{"compound": "bulk BP (F-43m) in which Sn substitutes for 3.12% of the B (N_Sn = 1.3×10²¹ cm⁻³)", "system": "neutral dopants arranged periodically, fixed undoped r2SCAN cell, without spin-orbit interaction", "method": "LAK on r²SCAN geometries", "remark": "the same calculation in HSE06 missed its lab check", "theoretical change in the band gap on doping (between the host-like band edges) [eV]": -0.163}
{"compound": "amorphous phase of In-Ga-Zn-O with 3:2:1 cation stoichiometry", "system": "O atom (bonded to 3 In and 1 Ga; 3.51 Å from the defect) at interstitial H (charge +1; as a hydroxyl; nearest metals Zn at 2.4 Å, Ga at 2.5 Å, Zn at 2.5 Å, In at 2.9 Å and In at 3.1 Å)", "method": "HSE06 on r²SCAN geometries", "remark": "such values missed their lab check; a learned potential made the glass; the sign means little, as η is near 1", "quadrupole coupling C_Q of ¹⁷O [MHz]": 1.52}
{"compound": "interstitial Si near the interface of HfO2/SiO2 on Si(001)", "system": "1.3 Å into the amorphous HfO2 from interface 2, the first interface of SiO2 with HfO2, bonded to 1 Hf + 3 O at charge +2, bonded to 3 O + 1 Si at charge 0", "method": "HSE06", "remark": "one site in one model; includes a wider rearrangement of the stack; its depth differs with its charge; this method missed its lab check", "effective correlation energy U (charge +1) [eV]": 0.20}
{"compound": "diffusion of the interstitial F along the Σ5 (310)[001] symmetric tilt grain boundary in L12 Al3Sc", "method": "RPBE", "remark": "not checked against measurements", "migration barrier (along [1-30]) [eV]": 1.25}
{"compound": "a-In-Zn-O (cation ratio In:Zn = 1:3)", "system": "In atom (bonded to 6 O at 2.13 to 2.44 Å), non-defective cell, melt-quench realization 6", "method": "HSE06 on r²SCAN geometries", "remark": "such values missed their lab check, which had only other elements; a learned potential made the glass", "quadrupole coupling C_Q of ¹¹⁵In [MHz]": 287}
{"compound": "ordered Mg₀.₁₂₅Zn₀.₈₇₅Se", "space_group": "F-43m", "system": "interstitial palladium atom, chemically ordered alloy", "method": "DD-RSH-CAM", "remark": "a lower state may be missing; a further charge may be stable; a charge may not be stable; this method missed its lab check", "highest stable charge [e]": 2}
{"compound": "pre-reaction adduct of WO₂Cl₂ and HN(CH₃)₂ on the gas-phase protolysis path yielding WO₂(N(CH₃)₂)Cl + HCl", "system": "spin-zero state", "method": "ωB97X-D3(BJ)", "entropy at 298 K and 1 bar relative to the separated reactants [J/(mol K)]": -175.7, "total Hirshfeld charge on the first reactant's atoms [e]": -0.31}
{"compound": "layered hexagonal AlN co-doped with 8.33 cat% Ca and 8.33 cat% Zr, held flat", "system": "epitaxial constraint: wurtzite-phase (0001), biaxial strain +1%, single quasirandom configuration, Al₄₀Ca₄Zr₄N₄₈", "method": "r²SCAN+rVV10", "volume per cation site [Å³]": 20.45, "c/a ratio": 1.391, "mean in-plane stress (positive if tensile) [GPa]": -20.8}
{"compound": "(101)-oriented α-cristobalite SiO₂ with a single-silanol surface concentration of 4.9 × 10¹⁴ cm⁻²", "system": "surface O atom (bonded to Si, and to Sn of the adsorbate; 0.3 Å below the adsorbate-free surface's top heavy atom) beside the adsorbed product of the step O-SnCl* + Sb(SiMe3)3 → O-Sn(Sb(SiMe3)2)* + SiMe3Cl (earlier: SnCl2 binds at O-H and loses Cl as HCl), adsorption density 0.61 nm⁻²", "method": "PBEsol ΔSCF on r²SCAN+rVV10 geometries", "remark": "its lab check passed, but had no case like this; the product may have lower forms; less sure, as electrons probably drifted into a level that the hole pulls down", "core-level O 1s binding energy (from the vacuum level of the adsorbate-free surface, calibrated to one measured line) [eV]": 535.97, "core-level O 1s binding-energy shift (relative to the substrate's own line) [eV]": -1.97}
{"compound": "HF₂⁻-induced splitting of GeH₂(SiH₃)-SiH₃ (SiGe model cluster) at its Ge–Si bond under aqueous conditions", "system": "no further explicit solvent waters, etchant at 1 M, direct pathway, no adduct", "method": "ωB97M-V/SMD//B3LYP-D4", "remark": "this method missed its lab check; with so few waters the separated reactants lie too high, so the etchant seems too reactive", "electronic energy of the reactant complex relative to the separated reactants [kJ/mol]": -12.1, "electronic energy of the transition state relative to the separated reactants (2 Ge-F bonds form, Ge-Si breaks and H transfer) [kJ/mol]": 114.3, "electronic energy of the product complex relative to the separated reactants [kJ/mol]": -20.8}
{"compound": "gas-phase abstraction reaction of Ga(C₂H₅)₃ with CF₃ to give Ga(C₂H₄)(C₂H₅)₂ and CHF₃", "method": "PBE0-D3(BJ)//ωB97X-D3(BJ)", "remark": "the same calculation in ωB97M-V missed its lab check on activation energies", "activation enthalpy at 298 K (from separated reactants, doublet path) [kJ/mol]": 11.7}
{"compound": "B-Nb2O5", "space_group": "C2/c", "system": "interstitial Cr", "method": "r²SCAN with HSE06 band edges", "remark": "a lower state may be missing; an unsure finite-size correction; such peaks were too low in GaN", "emission peak if radiative (electron capture at charge +4) [eV]": 1.33}
{"compound": "diamond-cubic Ge", "space_group": "Fd-3m", "system": "Ni on Ge's site, neutral, 1e20 defects/cm³", "method": "r²SCAN + T-matrix and Boltzmann transport", "remark": "this method missed its lab check; rough, as its electronic state depends on the k-points", "mean phonon-defect scattering rate from the force-constant change alone (0.5 THz) [ns⁻¹]": 3.7, "mean phonon-defect scattering rate from the force-constant change alone (1 THz) [ns⁻¹]": 520, "mean phonon-defect scattering rate from the force-constant change alone (1.5 THz) [ns⁻¹]": 44, "mean phonon-defect scattering rate from the force-constant change alone (2 THz) [ns⁻¹]": 51, "mean phonon-defect scattering rate from the force-constant change alone (3 THz) [ns⁻¹]": 85, "mean phonon-defect scattering rate from the force-constant change alone (4 THz) [ns⁻¹]": 17}
{"compound": "Ge at the Cu/TaN coincidence phase boundary, (111) plane of Cu against the Ta-terminated (0001) plane of WC-type TaN", "system": "substitutional on Cu (1.1 Å from the interface plane, one solute per 0.66 nm²), 4:3 commensurate cells, misorientation 30°, TaN strains -0.6% and -0.6%", "method": "r2SCAN", "remark": "not checked against measurements; an idealized interface, with no sites tried inside the TaN", "segregation energy from a substitutional site in bulk Cu (negative if bound) [eV]": -0.44}
{"compound": "aqueous-phase scission of the Si-O linkage by F⁻ in the Si(OSiH₃)(CH₃)₂-OSiH₃ cluster representing a low-κ organosilicate dielectric", "system": "3 extra explicit H2O, [etchant] = 1 M, associative pathway", "method": "ωB97M-V/C-PCM//B3LYP-D4", "remark": "this method missed its lab check", "Gibbs energy barrier at 25 °C (largest rise from the reactants or any minimum reached first) [kJ/mol]": 81.2, "log10 of the Eyring rate per bond in s⁻¹ (25 °C, 1 mol/L of etchant)": -1.4}
{"compound": "solid CuCl", "space_group": "F-43m", "system": "etch reaction CuCl(s) + 2 SMe2(g) → CuCl(SMe2)2(g)", "method": "rev-vdW-DF2//r²SCAN+rVV10", "remark": "only r2SCAN+rVV10 has a lab check's verdict", "overall reaction energy per atom removed [eV]": -0.19}
{"compound": "baddeleyite-type HfO₂", "system": "lithium–lutetium defect pair (Liᵢ–Lu_Hf), charge +1, spin 1/2, about C1 symmetry, nucleus: O with 3 Hf at 2.05 to 2.15 Å, 2.7 Å from the atom with the most spin", "method": "HSE06", "isotropic ¹⁷O hyperfine coupling a [MHz]": -7.00, "axial ¹⁷O hyperfine coupling b (A∥ = a + 2b) [MHz]": -8.02, "quadrupole coupling eQVzz/h of ¹⁷O [MHz]": 0.76, "field-gradient asymmetry η": 0.70, "net spin on the atom (in its Voronoi cell) [electrons]": 0.045, "net s spin on the atom (in its PAW sphere) [electrons]": 0.001}
{"compound": "scandium-doped GaSb (F-43m) with a dopant concentration of 5.5×10²⁰ atoms/cm³ (3.12% of the gallium replaced)", "system": "periodic dopant array, charge state q = 0, cell fixed to the undoped r2SCAN+rVV10 lattice, no SOC", "method": "r2SCAN", "remark": "not checked against measurements", "shift of the valence band edge on doping (aligned at the host's cores) [eV]": -0.080, "spectral weight kept by the valence band edge [%]": 94, "share of the valence band edge on Sc [%]": 4.5, "shift of the conduction band edge on doping (aligned at the host's cores) [eV]": 0.051, "spectral weight kept by the conduction band edge [%]": 90, "share of the conduction band edge on Sc [%]": 0.0}
{"compound": "hexagonal La2O3", "space_group": "P-3m1", "system": "C on La's site, net spin 0 μB at charge -1 and 1 μB at charge -2, in a metastable form at charge -1", "method": "r2SCAN", "remark": "it has rearranged away from the named sites; one charge is never the lowest (negative U); the same atoms are lower as another defect", "mass-weighted displacement ΔQ between the charge states (-1/-2) [amu^½ Å]": 2.92, "largest displacement of an atom between the charge states (-1/-2) [Å]": 0.24}
{"compound": "hydroxylated wurtzite ZnO(10-10) bearing terminal OH, bridging OH and H₂O at 3.0, 3.0 and 3.0 per nm² respectively", "system": "C atom (in C5H7O2; bonded to 3 H and C; one of 2 alike) of reacted acetylacetone (enol) (split into C5H7O2 (on Zn) and H (on O)), adsorption density 0.75 nm⁻²", "method": "r²SCAN ΔSCF on r²SCAN+rVV10 geometries", "remark": "other products may be lower", "core-level C 1s binding energy (from the vacuum level of the adsorbate-free surface, calibrated to one measured line) [eV]": 289.99}
{"compound": "Ni(CH₂CHCH₂)₂* → Ni(CH₂CHCH₂)(CH₂CHCH)* + H* on Ni/Si-terminated NiSi(111) with 2.6 preadsorbed N(CH₃)₂ per nm²", "system": "supercell area of 1.16 nm²", "method": "r²SCAN+rVV10//rev-vdW-DF2", "remark": "the same calculation in rev-vdW-DF2 missed its lab check on clean surfaces' barriers; the layer rearranges into a higher form than its reference, and a lower one may exist; it binds differently on the clean surface", "energy of the transition state less that on the clean surface, both relative to the gas [eV]": 1.18}
{"compound": "4H-SiC", "system": "vanadium-on-silicon substitution complexed with a chlorine-on-carbon substitution, 4H polytype, charge +3, spin 1/2, on the quasi-cubic site of C and the quasi-cubic site of Si, about Cs symmetry, nucleus: Cl with 3 Si at 2.30 to 2.31 Å and 1 V at 2.47 Å, part of the defect, 2.47 Å from the atom with the most spin", "method": "r²SCAN on HSE06 geometries", "remark": "the isotropic part lacks core polarization; in a test radical the isotropic part was over 25% off the all-electron value", "isotropic ³⁵Cl hyperfine coupling a [MHz]": -2.64, "axial ³⁵Cl hyperfine coupling b (A∥ = a + 2b) [MHz]": -0.33}
{"compound": "cubic ZnTe", "system": "palladium-on-zinc substitution", "method": "G0W0 from r²SCAN + r²SCAN+rVV10 relaxation energies", "remark": "spin-orbit coupling matters here, and is left out; less sure for a partly filled d or f shell; not converged with the cell's size; not checked against measurements", "transition level above valence band (-1/-2) [eV]": 1.81}
{"compound": "HfO₂/SiO₂ bilayer on (001)-oriented Si₀.₅Ge₀.₅ epitaxially strained to the Si lattice", "system": "O vacancy (charge 0; 0.1 Å into the amorphous SiO2 from the Si0.5Ge0.5/SiO2 interface at the channel's upper face; nearest its centre are Si at 1.3 Å, Si at 1.3 Å and O at 2.2 Å) in a stack", "method": "PBEsol on HSE06 geometries", "remark": "atoms' shifts narrowly missed their lab check; one small model of the interface; the alloy is an ordered stand-in", "initial-state Si 2p binding-energy shift caused by the defect (one atom 4.2 Å from the defect's centre) [eV]": 0.00}
{"compound": "NO adsorbed on the Mo(110) surface precovered with 2.9 × 10^14 (CH₃)₃CN/cm²", "system": "supercell area of 1.75 nm²", "method": "rev-vdW-DF2", "net Bader charge on the adsorbate [e]": -1.44, "work function change on adsorption [eV]": 0.07, "highest harmonic wavenumber of the adsorbate [cm-1]": 663}
{"compound": "reaction RhCp(CO)2* → RhCp(CO)* + CO* on Rh(100)", "method": "harmonic transition-state theory on r²SCAN+rVV10//rev-vdW-DF2", "remark": "the same calculation in rev-vdW-DF2 missed its lab check on barriers; a ligand is bound by another atom than usual; an adsorbate's ring lies on the surface, and has nearly left its metal", "log10 of the backward rate constant in s⁻¹ (300 °C, per site at unit coverages)": 7.6}
{"compound": "Au", "space_group": "Fm-3m", "system": "isolated 0.71 nm thick (111) slab, 3 atomic layers thick, top surface covered by an ordered nitrogen overlayer at 6.8 atoms nm⁻²", "method": "PBEsol on rescaled r²SCAN geometries", "density of states at the Fermi level (per atom of the conductor) [states/(eV atom)]": 0.404}
{"compound": "ordered Hf₀.₅Zr₀.₅O₂", "space_group": "Pc", "system": "iron-on-hafnium substitution, polar orthorhombic phase, Hf and Zr in alternate (001) planes, charge +1, spin 5/2, about C1 symmetry, nucleus: Fe with 6 O at 1.86 to 2.16 Å, part of the defect and with the most spin", "method": "r²SCAN on HSE06 geometries", "remark": "transition-metal guests' couplings missed their lab check; a lower, rearranged state exists; the orbital term is left out, and may be large", "isotropic ⁵⁷Fe hyperfine coupling a [MHz]": -9.77, "axial ⁵⁷Fe hyperfine coupling b (A∥ = a + 2b) [MHz]": 2.59}
{"compound": "supported Pd_3 cluster on θ-TaN(0001) terminated by a complete NH layer at the next N positions", "system": "minimum-energy configuration found, non-reacted with the surface", "method": "RPBE", "remark": "the same calculation in r2SCAN+rVV10 missed its lab check; rests on an intact structure that is metastable against reacting with the surface; a cluster changed between flat and heaped in this method; an idealized termination; the flat form isn't level", "energy to detach one atom as an isolated adatom [eV]": 1.82}
{"compound": "dmbd (2,3-dimethylbutadiene) H-loss step Ru(dmbd)(CO)₃* → Ru(CH₃C(CH₂)C(CH₂)CH₂)(CO)₃* + H* on Ru(10-15) precovered with 5.9 NH per nm²", "system": "1.69 nm² cell, dmbd: 2,3-dimethylbutadiene", "method": "harmonic transition-state theory on optB88-vdW//rev-vdW-DF2", "remark": "the same calculation in rev-vdW-DF2 missed its lab check on clean surfaces' barriers; the barrier may be far too high, as the path may not begin at the reactant's lowest pose; the layer rearranges into a higher form than its reference, and a lower one may exist; the search may have missed a lower arrangement of the layer; may be too fast, as any rise to the separated fragments isn't counted; further bonds break past the saddle", "log10 of the reaction probability per collision from the gas (300 °C, if the layer doesn't block it)": 0.0}
{"compound": "m-ZrO₂", "system": "interstitial carbon atom, total spin moment of 0 μB in the +4 charge state and 1 μB in the +3 charge state, with a metastable structure in the +3 charge state", "method": "DD-r²SCAN", "remark": "one charge is never the lowest (negative U)", "transition level above valence band (+4/+3) [eV]": 3.43, "transition level below conduction band (+4/+3) [eV]": 2.58}
{"compound": "a-Ga-Zn-O (cation ratio Ga:Zn = 5:1)", "system": "Ga atom (bonded to 4 O; 3.27 Å from the defect) at interstitial H (charge -1; as H on metal; nearest metals Zn at 1.7 Å, Ga at 1.7 Å, Ga at 2.6 Å, Ga at 2.6 Å and Ga at 3.3 Å)", "method": "HSE06 on r²SCAN geometries", "remark": "such values missed their lab check; a learned potential made the glass; usually not the lowest form at this charge; the sign means little, as η is near 1", "quadrupole coupling C_Q of ⁷¹Ga [MHz]": -12.7}